First-principles data

Q: What does HSE06 give for CaSi(BO3)2 in R-3?
A: The E_form is -2.79 eV per atom.

Task: estimate the r2SCAN result for a (1 1 4)-oriented surface of Ru2TaZr in P4/mmm, No. 123.
Answer: electron work function 3.79 eV

Q: What does r2SCAN give for a (2 1 0)-oriented surface of MnNbP in Pnma, No. 62?
A: The surface energy is 1.79 J m-2.

Measurements on SiC (α, wurtzite, P63mc) find an electron mass of 0.6 m_e.
Q: What does HSE06 with spin-orbit coupling where it matters, over all directions give for 14H-SiC in P3m1, No. 156?
A: The m_e* is 0.49 m₀.